{"formula": "amorphous Si3N4 with surface densities of 4.3 NH2 and 4.3 NH per nm²", "case": "reaction [C2H3O2]* + Ru(acac)3 → acac* + [C2H3O2]Ru(acac)2 (Ru(acac)3 = tris(acetylacetonato)ruthenium) at a full inhibitor layer of acetic acid (bound by AcOH + NH2* → C2H3O2* + NH3; 4.3 per nm²), in-plane cell area 1.16 nm²", "xc": "optB88-vdW//r2SCAN+rVV10", "remark": "not checked against measurements; crowded by its periodic images; from a constrained structure, not a true saddle; its edge-sharing tetrahedra may be unusually reactive; one patch of a glass that a learned potential made; the slab has a lower form", "activation energy Ea referenced to the adsorbed state [eV]": 4.15}